Co(EtCp) adsorbed on Co/Si-terminated CoSi2(110)
functional: rev-vdW-DF2
remark: this method missed its lab check
formation energy with Co(s), CH4(g) and H2(g) as reference states: 5.17 eV

transfer of one hydrogen atom from SiH2Cl2* to the surface, leaving SiHCl2*, on Co/Si-terminated CoSi(100) with Si preadsorbed at an areal density of 13.7 nm⁻², 1.17 nm² cell
functional: rev-vdW-DF2
Si–H distance in the transition state, breaking bond: 1.61 angstrom
imaginary frequency of the transition state (magnitude, rigid slab): 256 cm-1
Bader charge on the adsorbate in the transition state (net): -0.28 e
zero-point energy correction to the forward activation energy: -0.08 eV

initially clean m-ZrO2(001) with 5.6 HBr/nm² adsorbed (rearranged structure), removal of one surface atom as H2O(g), 1.07 nm² cell
functional: r2SCAN+rVV10
remark: not checked against measurements; a rebuilt layer, which a real surface needn't reach; an upper bound
minimum removal energy over the sites sampled, any ligands coming from the surface: 1.47 eV

amorphous In-Ga-Zn-O (In:Ga:Zn = 5:1:3), In atom (bonded to 5 O; to 6 O without the defect; 3.08 Å from the defect) at interstitial H (charge +1; as a hydroxyl; nearest metals Zn at 2.3 Å, Zn at 2.4 Å, Zn at 2.6 Å, In at 2.8 Å and Zn at 3.0 Å)
functional: LAK on r2SCAN geometries
remark: such values missed their lab check, which had only other elements; a learned potential made the glass
C_Q(¹¹⁵In): -229 MHz

bare Rh(111) surface, surface Rh atom (bonded to 9 Rh, and to Cl and Ti of the adsorbate; 0.1 Å above the adsorbate-free surface's top heavy atom; one of 2 alike) beside the adsorbed product of the step TiCl3* → TiCl2* + Cl* (earlier: TiCl4 dissociates at its bond to Cl), coverage 1.01 per nm²
functional: PBEsol ΔSCF on r2SCAN+rVV10 geometries
remark: its lab check passed, but had no case like this; the product may have lower forms
binding energy of the Rh 3d5/2 photoemission line (zero at the Fermi level, calibrated using one measured line): 306.94 eV
Rh 3d5/2 CLS relative to the substrate component: -0.28 eV

amorphous Ga-Zn oxide (Ga:Zn = 1:1), O atom (bonded to 3 Ga; 2.78 Å from the defect) at an O vacancy holding two H (charge +2; as one H on metal and a hydroxyl; the missing O was bonded to 2 Ga and 1 Zn; nearest metals Ga at 1.5 Å, Zn at 2.4 Å, Ga at 2.5 Å, Zn at 3.1 Å and Zn at 3.3 Å)
functional: HSE06 on r2SCAN geometries
remark: such values missed their lab check; a learned potential made the glass
¹⁷O quadrupole coupling C_Q (eQV_zz/h): 6.24 MHz

WCl5 adsorbed on the clean β-Si3N4(0001) surface, coverage 0.67 per nm², intact
functional: r2SCAN+rVV10
remark: not checked against measurements; partly dissociated, with a bond stretched by over 18%; the surface is metastable, as it has a lower form
adsorption energy, defined as E(adsorbate/surface) − E(surface) − E(free adsorbate): -5.13 eV

t-Hf0.5Zr0.5O2 (001) slab in vacuum (P42/nmc, 6 cation layers), indexed on a 3.6 × 3.6 × 5.2 Å cell, Hf and Zr in alternate planes, with 2 × (O added as a peroxide) on each face per 26 Å² cell
functional: one-shot HSE06 on r2SCAN+rVV10 orbitals and geometries
remark: not checked against measurements; it may have no barrier to the lower form; only metastable
E_surf (mean of both faces, relative to the crystal and free O2 at 0 K): 1.9 J/m²
total energy referenced to the bulk monoclinic (P21/c) crystal and isolated O2 molecules at T = 0 K: 645.7 meV per cation

reaction Al(C2H5)3Cl* + ZrCp2Cl* → Zr(C2H5)Cp2Cl* + Al(C2H5)2Cl* on Al-terminated D023-ZrAl3(110)
functional: harmonic transition-state theory on RPBE//rev-vdW-DF2
remark: the path's real top is probably higher; only an estimate, as no saddle converged
log10 of the forward rate coefficient in s⁻¹ per surface site at 200 °C, for unit coverages of the reactants: 1.7
log10 of the forward rate coefficient in s⁻¹ per surface site at 300 °C, for unit coverages of the reactants: 3.6
log10 of the forward rate coefficient in s⁻¹ per surface site at 400 °C, for unit coverages of the reactants: 5.0
log₁₀(k_−1/s⁻¹), reverse step, per site with θ = 1 for each reacting adsorbate, T = 300 °C: 5.0

Al substituting for Ti at the coincidence interface of C54 TiSi2(001) with bcc Ta(110), one solute atom per 1.18 nm², matched at 6:15 surface cells, rotated by 10.7°, Ta strained by 1.6% and 0.2%, with a the shortest axis and c the longest
functional: DFT (r2SCAN)
remark: not checked against measurements; an idealized interface, with no sites tried inside the Ta
lowest segregation energy, referenced to a substitutional site in bulk TiSi2 (negative values favour segregation): -1.95 eV

amorphous InGaZnO4 surface carrying 6.9 × 10¹⁴ OH/cm², band of the bend of OH bonded to two Zn (the higher in wavenumber of 2 such; one mode per cell) at the reacting site after the step O-H* + O-WF5* → (O)2WF4* + HF (earlier: WF6 binds at O-H and loses F as HF), 1.2 nm² cell
functional: DFT (PBEsol)
remark: such values missed their lab check in r2SCAN+rVV10; one small patch, and a learned potential made the glass; the product may have lower forms
harmonic frequency ω: 951 cm-1

β-Ga2O3 (C2/m, monoclinic), K substituting for Ga, on the Ga site with 6 O neighbours at a mean 2.00 Å, net spin 0 μB at charge 0 and 1 μB at charge -1
functional: DFT (r2SCAN)
remark: one charge is never the lowest (negative U); this method missed its lab check
E(0/−) - E_VBM: 0.55 eV
E_CBM - E(0/−): 2.48 eV

step from cyclo[C(CH2O)CHCHCHCH]* and O* (initial state) to cyclo[C(CHO)CHCHCHCH]* and OH* (final state) on the Ir(100) facet
functional: RPBE//rev-vdW-DF2
E_a relative to separately adsorbed reactants: 1.23 eV

rhombohedral YOF (R-3m, rhombohedral), Se substituting for O
functional: G0W0 from r2SCAN + r2SCAN relaxation energies
remark: the host's gap may be too narrow; not converged with the cell's size; not checked against measurements
E(2+/0) - E_VBM: 2.38 eV

non-crystalline In-Zn oxide of metal composition In:Zn = 1:2, Zn atom (neighbours O at 1.95, 2.03, 2.03 and 2.09 Å; nearest metal Zn at 2.86 Å; 3.27 Å from the defect) at an O vacancy (charge +2; the missing O was bonded to 1 In and 3 Zn; nearest metals Zn at 1.6 Å, Zn at 2.2 Å, Zn at 2.2 Å, In at 3.2 Å and In at 3.3 Å)
functional: DFT (r2SCAN)
remark: not checked against measurements; a learned potential made the glass; includes a lasting rearrangement of the glass; without the cell's charged background, about 0.2 eV higher per unit of positive charge; with the core hole its sign may differ
initial-state ΔBE(Zn 1s) vs. the Zn mean in the defect-free film: 0.33 eV
initial-state ΔBE(Zn 1s) vs. the same atom without the defect: 0.18 eV

pristine Ru(0001), band of the C-H stretch of CH3 bonded to C (the higher in wavenumber of 2 such; 2 modes per cell) at the reacting site after the step SiH3(NiPr2) → SiH3* + NiPr2*, 1.0 nm² cell
functional: r2SCAN+rVV10
remark: such values missed their lab check in r2SCAN+rVV10; the product may have lower forms
intensity-weighted centroid of the harmonic frequencies: 3043 cm-1
anharmonic wavenumber estimated from a Morse potential: 2913 cm-1
harmonic wavenumber after deuteration (H → D): 2229 cm-1

non-crystalline In-Ga oxide of metal composition In:Ga = 1:1, O atom (bonded to 2 In and 2 Ga; 3.89 Å from the defect) at an O vacancy holding two H (charge +2; as one H on metal and a hydroxyl; the missing O was bonded to 2 In and 2 Ga; nearest metals Ga at 2.0 Å, In at 2.3 Å, Ga at 2.3 Å, In at 3.0 Å and In at 3.3 Å)
functional: LAK on r2SCAN geometries
remark: such values missed their lab check; a learned potential made the glass
¹⁷O quadrupole coupling C_Q (eQV_zz/h): -3.54 MHz

ordered Mg0.75Cd0.25Te (P-43m, cubic), Co at an interstitial site, an ordered alloy
functional: hybrid DFT (HSE06)
remark: a lower state may be missing; this method missed its lab check on levels
full width at half maximum of the emission band at 300 K for electron capture at charge +2: 0.31 eV

O transfer to the surface (HCO* → CH* + O*) on the Si-terminated Mo3Si(110) slab with a preadsorbed C layer of 11.1 atoms nm⁻², 1.35 nm² cell
functional: RPBE//rev-vdW-DF2
remark: the surface itself rearranges; the layer rearranges into a lower form than its reference; the layer has a lower arrangement that the search missed; counts from the reactant's rearranged layer; may include a further rebuilding of the surface
intrinsic activation energy of the surface step, from the adsorbed reactant: 0.95 eV

WN (Pm-3m), In migration by the interstitial mechanism
functional: optB86b-vdW on r2SCAN geometries
remark: not checked against measurements
migration energy for three-dimensional diffusion: 5.44 eV
dissolution energy of In at the rate-limiting saddle point (reference: bulk indium): 9.69 eV

H2 adsorbed on Al/Co-terminated CoAl(110) precovered with 14.3 Al per nm², 0.91 nm² cell
functional: RPBE//rev-vdW-DF2
remark: the same calculation in rev-vdW-DF2 missed its lab check on clean surfaces; an adsorbed state may be short-lived
energy of adsorption (negative = exothermic): 0.00 eV

NiAl (Pm-3m), Bi migration by the vacancy mechanism, on Al's site, paired with a vacancy of Al, rich limits set by the pure elements or spontaneous vacancies, ignoring other compounds
functional: PBEsol on r2SCAN geometries
remark: the same calculation in r2SCAN missed its lab check; an upper bound; diffusion in real samples may be far faster
Ni-rich activation energy for diffusion via equilibrium vacancies: 2.40 eV
Al-rich activation energy for diffusion via equilibrium vacancies: 3.52 eV

Si vacancy near the Al2O3/4H-SiC(0001) interface, 5.9 Å into the 4H-SiC from interface 1, the Si face, (0001), of 4H-SiC against Al2O3, at a site bonded to 4 C, Fermi level at the VBM of 4H-SiC, against Si
functional: DFT (r2SCAN)
remark: one site in one model; not checked against measurements
E_f (q = -1): 8.59 eV
E_f (q = -2): 10.60 eV
E_f (q = -3): 12.93 eV
E_f (q = -4): 15.73 eV

bare anatase TiO2(101), C atom (bonded to 2 H, C and Al; one of 2 alike) of intact adsorbed AlEt3, coverage 0.86 per nm²
functional: r2SCAN on r2SCAN+rVV10 geometries
remark: at best metastable, as a reacted form is lower
net Bader charge of the carbon atom in the ground state: -0.63 e
Bader charge of C with the core hole (hole charge included): -1.30 e
Bader electrons gained by the adsorbate upon core-hole creation (overestimates the charge transfer): 0.14
spread of the C 1s initial-state shifts across like atoms (highest minus lowest): 0.06 eV